With ωB97M-V//r²SCAN+rVV10, we obtain for the reaction Hf(CNCH3)* + CNCH3(g) → Hf(CNCH3)2* at a top Hf atom (originally bonded to 4 O and 3 Cl) on chlorinated (-111) facet of m-HfO2 carrying 9.2 Cl per square nanometre (in-plane supercell area: 1.31 nm2) (remark: not checked against measurements; a state may be metastable; includes the strain of a crowded layer; may include a rearrangement of the surface) a reaction energy of the ligand's uptake of -0.75 eV.